compound  case  method  remark  formation energy relative to CH4(g), H2O(g) and H2(g) [eV]
CHOH* on CO-precovered Ru(0001), 5.9 CO nm⁻²  cell cross-section 1.02 nm^2  optB88-vdW//rev-vdW-DF2  the same calculation in rev-vdW-DF2 missed its lab check on clean surfaces; an adsorbed state may be short-lived  1.06